First-principles data

monoclinic wolframite ScNbO4, point defect F_{O}, 4g site at (0.28, 0.39, 0.06) by HSE06 => zero phonon line (hole capture at charge 0) 4.34 eV, relaxation energy (hole capture at charge 0) 1.08 eV, mean phonon energy (hole capture at charge 0) 83 meV, lower bound on the Huang Rhys factor (hole capture at charge 0) 12.9, classical barrier to nonradiative capture (hole capture at charge 0) 2.47 eV, emission peak if radiative (hole capture at charge 0) 3.26 eV
(110) double perovskite Sr2CrTaO6 surface, terminated by half a plane of O, with Sr2CrTaO2 beneath by r²SCAN+U => moment within spheres of topmost atoms (Cr) 2.19 μB